At the r2SCAN level, zinc(II) oxide (ZnO) in R3m shows a highest thickness-shear piezoelectric coupling K² of 13.4 %, a largest effective transverse piezoelectric coefficient of a clamped film of 1.16 C m⁻² and an energy harvesting figure of merit in the optimum orientation of 15.0 GPa.
At the r2SCAN level, Pr2Be2GeO7 in P-421m shows a highest thickness-shear piezoelectric coupling K² of 0.6 %, a largest effective transverse piezoelectric coefficient of a clamped film of 0.26 C m⁻² and an energy harvesting figure of merit in the optimum orientation of 0.73 GPa.
According to r2SCAN, barium calcium carbonate (BaCa(CO3)2) in P321 has a highest thickness-shear piezoelectric coupling K² of 0.0 %, a largest effective transverse piezoelectric coefficient of a clamped film of 0.04 C m⁻² and an energy harvesting figure of merit in the optimum orientation of 0 GPa.
According to r2SCAN, In4Sn3O12 in P1 has a highest thickness-shear piezoelectric coupling K² of 5.0 %, a largest effective transverse piezoelectric coefficient of a clamped film of 0.93 C m⁻² and an energy harvesting figure of merit in the optimum orientation of 4.9 GPa.